{"formula": "GeSiC", "sg": "I-4m2", "xc": "DFT (PBEsol)", "volume per atom [Å^3/atom]": 13.8}